Computed values

Pt2Si3 in P6_3/mmc, rhenium replacing platinum, doped with 6.25% rhenium / optB88-vdW / near-Fermi-level density of states (DOS, window half-width ≈ 0.4 eV) 0.296 states/eV per atom
CNNbTi in P-6m2, neutral nitrogen vacancy (next to 5 Ti), 36 atoms per supercell / HSE / near-Fermi-level density of states (DOS, window half-width ≈ 0.4 eV) 0.359 states/eV per atom